First-principles data

[r²SCAN+rVV10] w-Zn₀.₆₇Mg₀.₃₃O with 8.33% S on the anion sublattice, zero stress, one Zn₃₂Mg₁₆O₄₄S₄ SQS supercell, coherent switching path through the planar layered-hexagonal structure (remark: not checked against measurements): energy barrier for polarization reversal = 95.1 meV per formula unit, energy of the polarization-reversed state with respect to the starting state, for a fixed dopant arrangement = 7.1 meV per formula unit, P_s = ΔP/2 along the c axis = 80.1 μC/cm2
[DFT (PBEsol)] Sr and Zr co-doped wurtzite AlN (12.5% and 12.5% of cation sites, respectively), zero stress, one Al₃₆Sr₆Zr₆N₄₈ SQS supercell, coherent switching path through the planar layered-hexagonal structure (remark: not checked against measurements): energy barrier for polarization reversal = 168.3 meV per formula unit, energy of the polarization-reversed state with respect to the starting state, for a fixed dopant arrangement = -13.5 meV per formula unit, P_s = ΔP/2 along the c axis = 116.8 μC/cm2
[HSE06 on r²SCAN+rVV10 geometries] wurtzite AlN with Ti on 2.08% of the cation sites and C on 2.08% of the anion sites, stress-free, one quasi-random Al47TiCN47 cell, uniform polarization reversal through the layered hexagonal structure (remark: not checked against measurements): energy barrier for polarization reversal = 212.3 meV per formula unit
[DFT (LDA)] polar orthorhombic (Pca21) HfO2 with Pr on 6.25% of the cation sites and compensating vacancies on 1.56% of the O sites, stress-free, one quasi-random Hf30Pr2O63 cell, uniform polarization reversal with oxygen crossing the cation planes, through Pbcm (remark: not checked against measurements): energy barrier for polarization reversal = 151.3 meV per formula unit, energy of the polarization-reversed state with respect to the starting state, for a fixed dopant arrangement = 4.5 meV per formula unit, P_s = ΔP/2 along the c axis = 66.2 μC/cm2
[r²SCAN+rVV10] polar orthorhombic (Pca21) HfO2 with uncompensated vacancies on 3.12% of the O sites, (111) film at +2% biaxial strain, Hf32O62 cell, uniform polarization reversal with the polar and spacer layers swapping roles (remark: not checked against measurements; another path to the same state is lower): energy barrier for polarization reversal = 82.4 meV per formula unit
[HSE06 on r²SCAN+rVV10 geometries] Ca and Hf co-doped wurtzite AlN (8.33% and 8.33% of cation sites, respectively), (0001) film, -2% biaxial strain, one Al₄₀Ca₄Hf₄N₄₈ SQS, lowest-barrier unconstrained switching path found, 48 f.u. (remark: not checked against measurements): energy barrier for polarization reversal = 76.2 meV per formula unit
[HSE06 on r²SCAN+rVV10 geometries] In-doped wurtzite Zn₀.₆₇Mg₀.₃₃O with In on 12.5% of cation sites and charge-compensating vacancies on 6.25% of cation sites, fully relaxed, one Zn₂₃Mg₁₆In₆O₄₈ SQS, lowest unconstrained polarization switching pathway found for 48 f.u. (remark: not checked against measurements; the path passes a structure below both polar states): energy barrier for polarization reversal = 8.3 meV per formula unit
[HSE06 on r²SCAN+rVV10 geometries] polar o-HfO₂ with 12.5% of the cations replaced by Sc and 3.12% of the O sites left vacant as compensation, biaxially strained (0%) (001) film, single Hf₂₈Sc₄O₆₂ SQS, coherent polarization reversal, O-crossing path through Pbcm (cation planes traversed) (remark: not checked against measurements): energy barrier for polarization reversal = 180.0 meV per formula unit
[DFT (r2SCAN)] ZrO₂:Ti (Pca2₁, Ti on 12.5% of cation sites), biaxially strained (0%) (111) film, single Zr₂₈Ti₄O₆₄ SQS, coherent polarization reversal through the tetragonal structure (remark: not checked against measurements): energy barrier for polarization reversal = 32.7 meV per formula unit, energy of the polarization-reversed state with respect to the starting state, for a fixed dopant arrangement = 6.1 meV per formula unit, P_s = ΔP/2 along the c axis = 46.4 μC/cm2
[r²SCAN+rVV10] polar Pca2₁ phase of Hf₀.₅Zr₀.₅O₂ with 6.25 cat.% Sc and Cl on 3.12% of anion sites, zero stress, single Hf₁₅Zr₁₅Sc₂O₆₂Cl₂ SQS cell, homogeneous polarization switching with polar and spacer layers interchanged (remark: not checked against measurements): energy barrier for polarization reversal = 83.2 meV per formula unit, energy of the polarization-reversed state with respect to the starting state, for a fixed dopant arrangement = 64.6 meV per formula unit, P_s = ΔP/2 along the c axis = 48.4 μC/cm2
[DFT (r2SCAN)] wurtzite-phase AlN in which 25% of the cations are replaced by magnesium and 25% by zirconium, with the substituents filling entire cation columns along the polar axis, zero stress, Al₂₄Mg₁₂Zr₁₂N₄₈ supercell, homogeneous polarization switching via the layered hexagonal phase (remark: not checked against measurements): energy barrier for polarization reversal = 74.0 meV per formula unit, energy of the polarization-reversed state with respect to the starting state, for a fixed dopant arrangement = -1.7 meV per formula unit, P_s = ΔP/2 along the c axis = 93.7 μC/cm2
[HSE06 on r²SCAN+rVV10 geometries] Mg and Hf co-doped wurtzite AlN (8.33% and 8.33% of cation sites, respectively), Al₄₀Mg₄Hf₄N₄₈ SQS (one configuration), (0001) film strained biaxially by +2%, homogeneous +P to -P or reverse switching through the layered hexagonal structure (remark: not checked against measurements): energy barrier for polarization reversal = 193.1 meV per formula unit